## gaseous Pd(NH2)(acac)⁺, doublet, cation of: (acetylacetonato)(amido)palladium
ωB97X-D3(BJ) results
charge on the Pd atom from Hirshfeld population analysis (HPA): 0.80 e
q_Hirshfeld(NH2 ligand): 0.17 e
Hirshfeld charge on the acac ligand: 0.03 e
Hirshfeld spin population on the Pd atom: 0.19
Hirshfeld spin population on the NH2 ligand: 0.80
Hirshfeld fragment spin population of acac: 0.01